Task: estimate the r2SCAN+rVV10//rev-vdW-DF2 result for scission of surface-bound CCHC(O)CHCCHC into surface-bound CCHCCHCO and CHC on Ru(0001) (remark: not checked against measurements).
Answer: reaction energy relative to isolated adsorbed species, without coadsorbate interactions 0.10 eV

Q: What does RPBE//rev-vdW-DF2 give for scission of surface-bound Mo(CH$_{2}$CHCH$_{2}$)(CO) into surface-bound Mo(CO) and CH$_{2}$CHCH$_{2}$ on Mo(111) (remark: this method puts whole depositions too far uphill)?
A: The reaction energy relative to isolated adsorbed species, without coadsorbate interactions is 0.41 eV.

Task: estimate the optB88-vdW//rev-vdW-DF2 result for SiH$_{2}$F(ads) → SiH$_{2}$(ads) + F(ads) on Si-terminated tetragonal MoSi$_{2}$(112) (remark: not checked against measurements).
Answer: reaction energy relative to isolated adsorbed species, without coadsorbate interactions -0.38 eV

Q: What does rev-vdW-DF2//r2SCAN+rVV10 give for the reaction O-H* + SiH2(NEt2)2 → O-SiH2(NEt2)* + HNEt2 (SiH2(NEt2)2 = bis(diethylamino)silane) at a full inhibitor layer of (dimethylamino)trimethylsilane (bound by SiMe3(NMe2) + H* → SiC3H9* + C2H7N; 0.7 per nm²) on methyl-terminated amorphous SiO$_{2}$ with residual OH (2.8 Si-CH$_{3}$ and 1.4 OH per nm²), a model of SiOCH (1.45 nm² cell) (remark: not checked against measurements; one patch of a glass that a learned potential made; the by-product is still bonded; the slab may have a lower form)?
A: The energy of the intermediate complex still containing the by-product with respect to the isolated reactants is -0.59 eV.